Simulation summary

Formula & Symmetry & Functional & Remark & Largest single-site spin moment (m$_{max}$) [μ_B] \\
\hline
KMo$_{2}$O$_{4}$ & Fd$\bar{3}$m, no. 227 & DFT (LDA) & not the ground state & 0.453 \\